Calculated properties

[r2SCAN] Sc6Mg2CS (#225): EFG tensor eigenvalue V_zz for Sc = -6.30 ×10²¹ V/m², quadrupole asymmetry parameter for scandium = 0.00, Sc quadrupolar coupling magnitude = 33.5 MHz, highest nuclear quadrupole resonance frequency of scandium = 7.18 MHz, EFG tensor eigenvalue V_zz for Mg = 0.00 ×10²¹ V/m², EFG tensor eigenvalue V_zz for C = 0.00 ×10²¹ V/m²
[r2SCAN] BaV10S16 (#2): EFG tensor eigenvalue V_zz for Ba = -5.62 ×10²¹ V/m², quadrupole asymmetry parameter for barium = 0.36, Ba quadrupolar coupling magnitude = 32.1 MHz, highest nuclear quadrupole resonance frequency of barium = 16.4 MHz
[r2SCAN] TiFeSn (#62): EFG tensor eigenvalue V_zz for Sn = 11.9 ×10²¹ V/m², quadrupole asymmetry parameter for tin = 0.15
[r2SCAN] CaHoCuS3 (#63): EFG tensor eigenvalue V_zz for Ca = -1.57 ×10²¹ V/m², quadrupole asymmetry parameter for calcium = 0.78, Ca quadrupolar coupling magnitude = 1.55 MHz, highest nuclear quadrupole resonance frequency of calcium = 0.311 MHz, EFG tensor eigenvalue V_zz for Cu = 1.31 ×10²¹ V/m², quadrupole asymmetry parameter for copper = 0.47
[r2SCAN] Li4Al3Ge3O12Br sodalite: EFG tensor eigenvalue V_zz for Li = 0.059 ×10²¹ V/m², quadrupole asymmetry parameter for lithium = 0.00, Li quadrupolar coupling magnitude = 0.057 MHz, highest nuclear quadrupole resonance frequency of lithium = 0.028 MHz, EFG tensor eigenvalue V_zz for Al = 0.072 ×10²¹ V/m², quadrupole asymmetry parameter for aluminum = 0.00
[r²SCAN+rVV10] LiRuBr6 (#12): EFG tensor eigenvalue V_zz for Li = 0.15 ×10²¹ V/m², quadrupole asymmetry parameter for lithium = 0.18, Li quadrupolar coupling magnitude = 0.145 MHz, highest nuclear quadrupole resonance frequency of lithium = 0.073 MHz, EFG tensor eigenvalue V_zz for Ru = -2.85 ×10²¹ V/m², quadrupole asymmetry parameter for ruthenium = 0.56
[r2SCAN] tetragonal HgO: EFG tensor eigenvalue V_zz for O = -2.61 ×10²¹ V/m², quadrupole asymmetry parameter for oxygen = 0.00, O quadrupolar coupling magnitude = 1.62 MHz, highest nuclear quadrupole resonance frequency of oxygen = 0.485 MHz
[r²SCAN+rVV10] Sr6Sb2AsP (#14): EFG tensor eigenvalue V_zz for Sb = -5.19 ×10²¹ V/m², quadrupole asymmetry parameter for antimony = 0.38, Sb quadrupolar coupling magnitude = 68.2 MHz, highest nuclear quadrupole resonance frequency of antimony = 19.9 MHz, EFG tensor eigenvalue V_zz for As = 4.63 ×10²¹ V/m², quadrupole asymmetry parameter for arsenic = 0.82